* B2 CoFe: r²SCAN magnetic moment per atom 2.4 μ_B/atom; vs measured: saturation moment per atom = 2.5 μB (0 K)
* Mn-Cu-Ni-In compound Mn2CuNiIn8 [P422]: GGA-PBE magnetic moment per atom 0.0 μ_B/atom
* cobalt indium aluminum oxide Co3InAlO6 [Cm]: PBE+U magnetic moment per atom 0.0 μ_B/atom
* Sr2ScCoO5 [Ima2]: r²SCAN magnetic moment per atom 0.0 μ_B/atom
* Co-Ni-Fe compound CoNi2Fe2 [I4/mmm], in the CoNi2Al2 lattice: revPBE magnetic moment per atom 1.7 μ_B/atom
* Ti-In compound TiIn [P-6m2]: r²SCAN magnetic moment per atom 0.6 μ_B/atom
* calcium magnesium manganese oxide Ca2MgMn2O7 [I4/mmm]: PBE+U magnetic moment per atom 0.0 μ_B/atom
* cesium cadmium nickel fluoride Cs4CdNi3F12 [R-3m]: WC magnetic moment per atom 0.3 μ_B/atom